Calculated properties

gas-phase reaction WMe6 + H2O → WMe5(OH) + CH4; PBE0-D3(BJ); imaginary frequency of the transition state (absolute value) 1242 cm^-1; transition-state O-H bond length (bond being broken) 1.238 Å; transition-state W-C bond length (bond being broken) 2.457 Å; d$_{TS}$(C-H), forming bond 1.375 Å; d$_{TS}$(W-O), forming bond 2.181 Å
gas-phase reaction Ti(NMe2)3(OEt) → TiH(NMe2)3 + MeCHO; PBE0-D3(BJ); imaginary frequency of the transition state (absolute value) 113 cm^-1; transition-state C-H bond length (bond being broken) 2.150 Å; transition-state Ti-O bond length (bond being broken) 2.746 Å; d$_{TS}$(Ti-H), forming bond 1.772 Å
gas-phase reaction SiI3N(C(CH3)(NCH(CH3)2))(CH(CH3)2) → CH3CH(CH3)NC(CH3)NC(CH3)CH3 + SiHI3; PBE0-D3(BJ); imaginary frequency of the transition state (magnitude) 451 cm^-1; breaking C-H bond distance at the TS 1.72 Å; breaking Si-N bond distance at the TS 2.96 Å; d$_{TS}$(Si-H), forming bond 1.536 Å
gas-phase reaction Zn(OEt)2 + NH3 → Zn(NH2)(OEt) + EtOH; PBE0-D3(BJ); imaginary frequency of the transition state (absolute value) 1093 cm^-1; transition-state N-H bond length (bond being broken) 1.313 Å; transition-state Zn-O bond length (bond being broken) 2.037 Å; d$_{TS}$(O-H), forming bond 1.198 Å; d$_{TS}$(Zn-N), forming bond 1.951 Å
the gas-phase reaction Sn(iBu)4 → SnH(iBu)3 + Me2C=CH2; PBE0-D3(BJ); imaginary frequency of the transition state (absolute value) 762 cm^-1; transition-state C-H bond length (bond being broken) 1.819 Å; transition-state Sn-C bond length (bond being broken) 2.461 Å; d$_{TS}$(Sn-H), forming bond 1.947 Å
gas-phase reaction Rh(thd)(C2H4)2 + H2 → RhH(C2H4)2 + Hthd, thd: 2,2,6,6-tetramethyl-3,5-heptanedionato; PBE0-D3(BJ); imaginary frequency of the transition state (absolute value) 524 cm^-1; d(H-H) of the breaking bond in the transition state 0.914 Å; transition-state Rh-O bond length (bond being broken) 2.930 Å; d$_{TS}$(O-H), forming bond 1.414 Å; d$_{TS}$(Rh-H), forming bond 1.727 Å
the gas-phase reaction GeH3Et → GeH2 + C2H6; PBE0-D3(BJ); imaginary frequency of the transition state (absolute value) 1154 cm^-1; transition-state Ge-H bond length (bond being broken) 1.531 Å; transition-state Ge-C bond length (bond being broken) 2.333 Å; d$_{TS}$(C-H), forming bond 1.672 Å
gas-phase reaction ZnMe(O2CH) → ZnHMe + CO2; PBE0-D3(BJ); imaginary frequency of the transition state (absolute value) 451 cm^-1; transition-state C-H bond length (bond being broken) 1.515 Å; transition-state Zn-O bond length (bond being broken) 2.163 Å; d$_{TS}$(Zn-H), forming bond 1.653 Å